splitting of surface-bound C2H2 into 2 surface-bound CH fragments on ruthenium(0001) with a pre-existing oxygen coverage of 3.9 atoms per nm², lateral cell area: 1.02 nm² by optB88-vdW//rev-vdW-DF2 (remark: not checked against measurements) -> ΔE_rxn (species adsorbed separately) 0.01 eV
the reaction COOH* → CO2* + H* on N/Ti-terminated TiN(100) by rev-vdW-DF2 (remark: not checked against measurements) -> ΔE_rxn (species adsorbed separately) 0.00 eV
amorphous HfO2 with 6.7 OH per nm², reaction O-[C3H9Si]* + Hf(OtBu)4 → O-Hf(OtBu)3* + [C3H9Si]OtBu (Hf(OtBu)4 = tetrakis(tert-butoxo)hafnium) at a full inhibitor layer of (dimethylamino)trimethylsilane (bound by SiMe3(NMe2) + H* → SiC3H9* + C2H7N; 2.5 per nm²), less one molecule per cell,, 1.19 nm² cell by rev-vdW-DF2//r2SCAN+rVV10 (remark: not checked against measurements; one patch of a glass that a learned potential made) -> energy of the adsorbed products relative to the separated reactants -0.45 eV
the reaction CH2C(O)O* + O* → CHC(O)O* + OH* on Mo(110) by r2SCAN+rVV10//rev-vdW-DF2 (remark: not checked against measurements) -> ΔE_rxn (species adsorbed separately) 1.20 eV
CH2OH* → HCHO* + H* on Co/Si-terminated CoSi(100) by r2SCAN+rVV10//rev-vdW-DF2 (remark: not checked against measurements; the slab's lower magnetic state isn't used) -> ΔE_rxn (species adsorbed separately) -0.28 eV
CH2CCCHCHCHCO(ads) → CH2CCCHCHCHC(ads) + O(ads) on the Rh(211) surface by r2SCAN+rVV10//rev-vdW-DF2 (remark: not checked against measurements; the slab's lower magnetic state isn't used) -> ΔE_rxn (species adsorbed separately) -0.53 eV
amorphous Si3N4 with 4.3 NH2 and 4.3 NH per nm², reaction N-H* + Si(nBu)(OH)3 → N-Si(nBu)(OH)2* + H2O (Si(nBu)(OH)3 = butyltrihydroxysilane), 1.16 nm² cell by optB88-vdW//r2SCAN+rVV10 (remark: not checked against measurements; its edge-sharing tetrahedra may be unusually reactive; one patch of a glass that a learned potential made; the slab has a lower form) -> energy of the adsorbed products relative to the separated reactants -0.96 eV, reaction energy from the separated reactants to the separated products -0.40 eV, product desorption energy 0.56 eV
SiClCH2CHCH2* → SiCH2CHCH2* + Cl* on Ni/Si-terminated NiSi(111) by optB88-vdW//rev-vdW-DF2 (remark: not checked against measurements; the surface itself rearranges; a pose that displaces a surface atom is lower) -> ΔE_rxn (species adsorbed separately) -0.15 eV
the reaction WO2Cl2* + AlH3* → AlH3Cl* + WO2Cl* on W(110) by RPBE//rev-vdW-DF2 (remark: this method puts whole depositions too far uphill; a pose with a barely broken bond is lower) -> ΔE_rxn (species adsorbed separately) -1.04 eV
bare tetragonal SrTiO3(001), TiO2-ended, etch step SF4(g) → F (on 1 Ti) + SF3 (on 1 O and 1 Ti) (SF4 breaking its S-F bond), 1.21 nm² cell by rev-vdW-DF2//r2SCAN+rVV10 (remark: not checked against measurements) -> reaction energy referenced to the separated reactants -1.71 eV
a-Al2O3 (7.2 OH/nm²), reaction [C4H9O3P]H* + Ru(EtCp)2 → [C4H9O3P]Ru(EtCp)* + EtCpH (Ru(EtCp)2 = bis(ethylcyclopentadienyl)ruthenium) at a full inhibitor layer of butylphosphonic acid (bound by BuPO3H2 + OH* → PC4H10O3* + H2O; 5.4 per nm²), slab cell with a surface area of 1.11 nm² by rev-vdW-DF2//r2SCAN+rVV10 (remark: not checked against measurements; one patch of a glass that a learned potential made; the reference layer relaxed to a lower form; the slab has a lower form) -> energy of the adsorbed products relative to the separated reactants 2.30 eV
NiCl2(10-14) facet, ligand transfer Cl* + Zn(C2H5)2 → C2H5* + ZnCl(C2H5), which hands C2H5 to a top Ni atom (originally bonded to 5 Cl), A = 1.44 nm² per surface cell by RPBE//r2SCAN+rVV10 (remark: not checked against measurements; its electronic state is in doubt) -> reaction energy from the separated reactants to the separated products -0.09 eV, reaction energy from the separated reactants to the adsorbed products, before desorption -0.08 eV, desorption energy (E_des) of the gas-phase product -0.01 eV
the reaction Ni(CH3N(CH2)CH2CH2N(CH3)CH3)Cl2* → NiCl2* + CH3N(CH2)CH2CH2N(CH3)CH3* on Al/Ni-terminated NiAl(110) by optB88-vdW//rev-vdW-DF2 (remark: this method puts whole depositions too far uphill) -> ΔE_rxn (species adsorbed separately) -0.16 eV
SiBrCl3* dissociation into SiCl3* and Br* on the Si-terminated C49-TiSi2(021) surface (a < c < b) by r2SCAN+rVV10//rev-vdW-DF2 (remark: not checked against measurements) -> ΔE_rxn (species adsorbed separately) -1.44 eV
reaction Ir(MeCp)* + O* → Ir(cyclo[C(CH2)CHCHCHCH])* + OH* on Ir(211) by rev-vdW-DF2 (remark: this method puts whole depositions too far uphill) -> ΔE_rxn (species adsorbed separately) -0.68 eV
HCHO* → HCO* + H* on Hf/N-terminated HfN(100) by rev-vdW-DF2 (remark: not checked against measurements; the program warned about an electronic state) -> ΔE_rxn (species adsorbed separately) 0.58 eV